Relaxed structures from a DFT study of these cases:
- an O vacancy with added 2 H near the interface of amorphous Al2O3 on amorphous SiO2
- an O vacancy near the interface of amorphous Al2O3 on amorphous SiO2

They can include metastable forms and reference structures, such as a clean host or a free molecule. Learned potentials proposed many of the starting structures, and made any amorphous part.

A periodic cell (Al52O148Si35), relaxed in r2SCAN:
235
Lattice="11 0 0 0 11 0 0 0 24.3453" pbc="T T T"
Al 2.372 8.47 0.039
Al 5.317 1.003 0.118
Al 2.503 2.939 0.091
O 2.851 6.386 0.17
O 1.055 1.978 0.329
Si 7.118 7.463 0.255
Si 8.879 5.194 0.356
O 4.184 8.727 0.367
O 4.065 2.189 0.472
Al 5.981 4.863 0.548
O 2.393 10.336 0.582
Al 10.513 2.86 0.712
Al 0.886 0.243 0.757
O 9.363 1.623 0.869
O 7.638 4.37 1.093
O 6.055 6.575 1.168
Al 9.845 7.769 1.247
O 8.093 8.321 1.272
O 9.479 6.042 1.641
Al 3.818 10.028 1.633
O 5.098 0.231 1.737
O 2.664 3.774 1.699
O 1.866 8.061 1.701
Al 2.376 6.373 1.901
O 5.426 4.136 2.036
Al 4.168 2.965 2.144
Al 8.457 1.262 2.263
O 10.925 3.599 2.277
O 0.617 10.901 2.505
O 10.512 8.507 2.629
O 7.47 10.851 2.65
Al 7.094 4.116 2.937
Al 10.314 5.152 2.932
O 1.157 5.592 2.9
Al 5.437 6.794 2.915
Al 7.412 9.123 2.857
Al 1.231 9.24 2.903
O 7.085 2.284 3.012
O 5.809 8.478 2.966
Al 1.53 3.733 3.077
Al 5.934 0.879 3.249
O 3.683 6.457 3.15
O 3.07 9.907 3.206
O 9.634 1.504 3.523
O 4.407 2.053 3.625
O 8.769 4.197 3.716
O 1.657 2.062 3.78
Al 0.258 1.026 3.874
O 6.397 5.61 3.9
O 8.384 8.52 4.174
O 10.033 6.236 4.255
O 2.677 4.117 4.402
Al 10.169 7.984 4.376
O 0.919 8.669 4.563
Al 3.003 5.788 4.734
Al 3.864 10.354 4.722
O 5.568 10.928 4.709
Al 9.006 2.534 4.862
Al 3.1 2.381 4.951
Al 9.024 5.204 5.345
O 10.658 2.894 5.447
O 0.019 0.105 5.463
O 2.854 0.566 5.555
O 8.275 1.076 5.617
O 3.502 8.848 5.62
O 4.373 5.677 5.767
Al 6.168 5.943 5.777
Al 7.901 8.184 5.891
O 8.211 3.682 6.024
O 7.925 6.366 6.033
O 1.939 6.592 6.046
Al 1.825 8.351 5.993
O 6.054 7.727 6.133
O 9.851 8.072 6.177
Al 9.376 10.87 6.228
Al 6.619 0.217 6.285
Al 1.449 0.171 6.546
O 7.942 9.861 6.48
O 3.445 3.001 6.649
O 10.262 5.338 6.653
Al 4.725 8.595 6.843
Al 10.857 3.738 6.926
O 6.196 1.723 7.038
O 6.036 4.656 7.098
Al 7.016 3.191 7.201
Al 4.283 4.545 7.239
O 5.547 10.081 7.193
O 1.581 9.555 7.359
Al 9.826 6.847 7.555
O 1.278 1.44 7.744
O 1.401 4.143 7.651
Al 1.742 5.859 7.714
O 9.832 0.036 7.966
Al 2.508 2.815 8.262
O 9.994 2.982 8.323
O 3.418 5.817 8.286
O 0.452 6.896 8.403
O 8.842 8.162 8.492
O 3.965 8.758 8.477
Al 10.732 1.414 8.656
O 8.759 5.73 8.735
Al 5.665 9.652 8.928
O 7.34 3.371 8.996
O 4.158 3.588 8.978
Al 2.412 9.399 9
Al 8.854 9.853 8.97
Al 8.953 4.069 9.329
O 7.252 10.456 9.26
Al 7.807 7.082 9.396
O 6.235 7.944 9.579
O 4.99 0.088 9.738
Al 5.768 3.642 9.808
O 1.817 2.683 9.949
O 2.403 10.835 10.017
Al 3.632 5.318 10.11
O 1.7 5.413 10.213
Al 0.654 6.853 10.183
O 10.886 0.96 10.331
O 1.856 8.201 10.266
O 5.525 5.272 10.375
Al 6.617 0.648 10.493
O 9.523 9.845 10.589
Al 1.638 1.207 10.932
O 9.819 4.095 10.856
O 8.269 1.155 10.963
O 5.875 2.384 11.074
O 7.755 6.694 11.104
O 3.958 6.873 11.073
Si 9.606 0.306 11.222
Al 5.828 6.959 11.155
O 10.298 7.197 11.15
Al 4.02 10.772 11.154
Al 1.441 3.929 11.301
Si 2.872 7.958 11.6
O 3.258 4.103 11.686
O 3.613 9.293 11.935
O 5.784 10.899 11.944
O 3.111 0.964 12.111
O 7.584 3.946 12.143
Si 9.034 7.016 12.113
O 0.928 2.292 12.271
Si 9.168 4.226 12.348
Si 6.412 2.958 12.557
O 10.136 0.49 12.744
O 0.841 4.875 12.664
O 1.923 7.316 12.718
O 6.007 7.764 12.73
O 9.235 5.689 13.015
O 8.58 8.21 13.101
Si 10.723 1.905 13.327
O 5.301 3.89 13.28
Si 3.687 4.02 13.271
O 9.661 3.093 13.359
Si 6.094 0.235 13.497
O 6.826 1.698 13.49
Si 1.595 5.949 13.565
Si 7.079 8.396 13.75
Si 3.258 1.099 13.752
O 3.146 2.684 14.043
O 3.047 5.306 14.029
O 6.927 10.007 14.083
O 4.665 0.465 14.221
O 2.129 0.223 14.488
O 0.653 6.418 14.772
O 0.077 1.68 14.877
O 7.023 7.718 15.222
Si 1.04 0.625 15.621
Si 10.96 6.528 16.207
O 0.258 10.346 16.166
O 10.301 7.992 16.448
O 9.79 5.429 16.455
O 1.789 1.339 16.835
Si 6.85 7.845 16.818
O 5.373 7.312 17.216
O 1.125 6.311 17.293
Si 10.663 9.332 17.273
O 7.079 9.422 17.274
O 7.771 6.727 17.544
O 8.129 1.195 17.605
O 1.705 3.772 17.678
Si 8.823 5.529 17.763
O 3.186 8.363 17.918
O 8.18 4.022 17.979
Si 1.851 2.248 18.145
O 9.423 9.99 18.05
Si 7.937 10.592 18.066
Si 1.849 5.267 18.265
O 3.404 5.725 18.287
Si 4.202 7.149 18.283
O 0.684 8.98 18.459
Si 7.992 2.522 18.602
O 3.286 2.022 18.864
O 9.727 6.09 18.998
Si 2.181 9.017 18.995
O 0.731 1.755 19.235
O 6.509 2.289 19.25
O 2.587 10.537 19.263
O 7.252 10.759 19.54
O 1.097 5.248 19.711
O 4.716 7.311 19.831
Si 3.313 0.801 19.932
O 9.04 2.412 19.862
O 4.813 0.408 20.238
Si 6.322 0.946 20.165
Si 10.653 5.742 20.285
O 2.323 8.136 20.347
Si 0.786 1.403 20.835
Si 3.658 7.542 21.046
O 9.707 4.693 21.061
O 2.376 1.245 21.207
Si 9.554 3.127 21.238
O 10.986 0.089 21.304
O 10.975 6.822 21.411
O 0.04 2.593 21.629
O 6.631 1.316 21.677
O 3.348 6.207 21.883
O 4.296 8.623 22.061
O 9.901 8.965 22.154
O 8.526 2.85 22.45
Si 0.002 7.868 22.627
Si 10.111 10.506 22.558
O 8.68 0.223 22.72
Si 7.717 1.504 22.848
O 1.505 8.383 22.92
O 2.46 4.105 23.209
Si 3.398 5.403 23.277
O 5.068 10.747 23.343
Si 5.034 9.175 23.352
O 6.47 8.436 23.53
O 4.93 4.948 23.578
O 7.972 6.281 23.852
O 10.836 10.506 23.987
O 10.012 4.265 24.133
O 10.495 7.35 24.078
O 6.862 1.703 24.206
